HSE12s+SOC predicts that Se3 Ta2 (P2_1/m, monoclinic) has a mean density of states in a window of roughly ±0.2 eV centred on E_F of 0.290 states/eV per atom.

HISS predicts that Al1 Cu1 Rh2 (Fm-3m, cubic) has a mean density of states in a window of roughly ±0.2 eV centred on E_F of 0.401 states/eV per atom and a mean Fermi speed of 8.385 10⁵ m/s.

LAK gives Pt3 Zr5 (P-4m2, tetragonal) a mean density of states in a window of roughly ±0.2 eV centred on E_F of 0.664 states/eV per atom.

DFT (r2SCAN) predicts that Mn2 Os1 Si1 (Pmmm, orthorhombic) (+1.2% biaxial strain in the (100) plane) (remark: doubtful) has a mean density of states in a window of roughly ±0.2 eV centred on E_F of 0.374 states/eV per atom, a mean Fermi speed of 3.338 10⁵ m/s, a spin polarisation of the electronic states near the Fermi level of 98.28 %, a maximum local spin moment of 3.400 Bohr magnetons, a strain energy E_s of 4.282 meV per atom and an avg. in-plane stress (+ = tension) of 4.636 GPa.

DFT-PBEsol gives TiIrCoAl (F-43m) (at 4 GPa) (remark: doubtful: the average over energy may be far from the value at the Fermi level itself, and can even change the other way) a mean density of states in a window of roughly ±0.2 eV centred on E_F of 0.393 states/eV per atom and a spin polarisation of the electronic states near the Fermi level of 67.28 %.

DFT-PBEsol predicts that Ti2 Zn1 (P-62m, hexagonal) (on the lattice of Ti2Al) has a mean density of states in a window of roughly ±0.2 eV centred on E_F of 1.517 states/eV per atom, a Drude plasma energy ħω_p averaged over directions of 2.420 eV, an in-plane Drude plasma frequency of 2.447 eV, a Drude plasma energy ħω_p along the c axis of 2.365 eV, a direction-averaged ρλ of 14.24 10⁻¹⁶ Ω m² and an in-plane ρλ product of 14.56 10⁻¹⁶ Ω m².

rVV10 predicts that Pt1 S2 Sn1 Te2 (P2/m, monoclinic) (-3.6% uniaxial strain along [100]) (remark: doubtful: it relaxed to a cell whose proportions differ from the given one's by over 8%) has a mean density of states in a window of roughly ±0.2 eV centred on E_F of 0.296 states/eV per atom, a strain energy E_s of 2.521 meV per atom and a uniaxial stress (+ tensile, − compressive) of -0.828 GPa.

r2SCAN+SOC predicts that Mo3 Nb4 Pt1 (Pmmm, orthorhombic) (+4.5% biaxial strain in the (001) plane) has a mean density of states in a window of roughly ±0.2 eV centred on E_F of 0.671 states/eV per atom, a strain energy E_s of 59.41 meV per atom and an avg. in-plane stress (+ = tension) of 11.86 GPa.

r2SCAN+SOC gives Ba2 In3 Zn1 (Cm, monoclinic) (on the lattice of Ba2MgIn3) a mean density of states in a window of roughly ±0.2 eV centred on E_F of 0.461 states/eV per atom.

WC gives Au2 Zr1 (I4/mmm, tetragonal) (on the lattice of NbAu2) a mean density of states in a window of roughly ±0.2 eV centred on E_F of 0.746 states/eV per atom and a mean Fermi speed of 6.113 10⁵ m/s.

HISS+SOC gives L12 Pt3Sn (Pm-3m, cubic) (+0.5% biaxial strain in the (111) plane) a mean density of states in a window of roughly ±0.2 eV centred on E_F of 0.260 states/eV per atom, a mean Fermi speed of 2.878 10⁵ m/s, a strain energy E_s of 0.845 meV per atom and an avg. in-plane stress (+ = tension) of 1.665 GPa.

OFR2 gives MoZn2Al (P4/mmm) (+4.5% shear strain between [100] and [001]) a mean density of states in a window of roughly ±0.2 eV centred on E_F of 0.613 states/eV per atom, a mean Fermi speed of 3.452 10⁵ m/s, a strain energy E_s of 9.526 meV per atom and a shear component of the stress tensor of 4.755 GPa.

DFT (r2SCAN) predicts that ScHfCu4 (P4/mmm) has a mean density of states in a window of roughly ±0.2 eV centred on E_F of 0.384 states/eV per atom, a Drude plasma energy ħω_p averaged over directions of 3.635 eV, an in-plane Drude plasma frequency of 4.219 eV, a direction-averaged ρλ of 17.96 10⁻¹⁶ Ω m² and an in-plane ρλ product of 13.04 10⁻¹⁶ Ω m².

DFT-PBEsol predicts that ordered Ga0.25In0.75As (P2/m, monoclinic) has a mean density of states in a window of roughly ±0.2 eV centred on E_F of 0.408 states/eV per atom.

DFT (LDA) predicts that O1 Se1 Ti1 Zr1 (P-6m2, hexagonal) has a mean density of states in a window of roughly ±0.2 eV centred on E_F of 0.677 states/eV per atom.

DFT (r2SCAN) gives ZrIr2 (Cmmm) a mean density of states in a window of roughly ±0.2 eV centred on E_F of 0.562 states/eV per atom.

DFT (r2SCAN) gives Ca1 Ge1 Rh1 Si2 (I4mm, tetragonal) a mean density of states in a window of roughly ±0.2 eV centred on E_F of 0.356 states/eV per atom, a Drude plasma energy ħω_p averaged over directions of 4.297 eV, an in-plane Drude plasma frequency of 4.228 eV, a Drude plasma energy ħω_p along the c axis of 4.430 eV, a direction-averaged ρλ of 16.59 10⁻¹⁶ Ω m² and an in-plane ρλ product of 16.59 10⁻¹⁶ Ω m².

optB88-vdW gives Ca2 In1 Pd3 (R-3m, rhombohedral) a mean density of states in a window of roughly ±0.2 eV centred on E_F of 0.453 states/eV per atom.

optB88-vdW predicts that Ga1 Rh2 Ta1 (P4/mmm, tetragonal) (on the lattice of VRh2Ga) has a mean density of states in a window of roughly ±0.2 eV centred on E_F of 0.422 states/eV per atom and a mean Fermi speed of 6.823 10⁵ m/s.

PBEsol+SOC predicts that Co1 Pt8 (I4/mmm, tetragonal) (at 15 GPa) has a mean density of states in a window of roughly ±0.2 eV centred on E_F of 1.339 states/eV per atom, a maximum local spin moment of 1.968 Bohr magnetons and a maximum absolute site-resolved orbital moment m_orb of 0.042 Bohr magnetons.

DFT-PBEsol predicts that ordered Sn0.875Ge0.125 (Cm, monoclinic) (at 2 GPa) has a mean density of states in a window of roughly ±0.2 eV centred on E_F of 0.082 states/eV per atom.

r2SCAN+SOC predicts that Pd7 Ti1 (Fm-3m, cubic) (-1.5% biaxial strain in the (001) plane) has a mean density of states in a window of roughly ±0.2 eV centred on E_F of 0.965 states/eV per atom, a strain energy E_s of 3.447 meV per atom and an avg. in-plane stress (+ = tension) of -2.781 GPa.

DFT (r2SCAN) gives Co2 La1 Si2 Zr1 (P-3m1, trigonal) (-2% biaxial strain in the (0001) plane) a mean density of states in a window of roughly ±0.2 eV centred on E_F of 0.795 states/eV per atom, a strain energy E_s of 9.973 meV per atom and an avg. in-plane stress (+ = tension) of -4.113 GPa.

HSEsol predicts that β-MoGe2 (+1.6% uniaxial strain along [001]) has a mean density of states in a window of roughly ±0.2 eV centred on E_F of 0.097 states/eV per atom, a strain energy E_s of 4.511 meV per atom and a uniaxial stress (+ tensile, − compressive) of 5.967 GPa.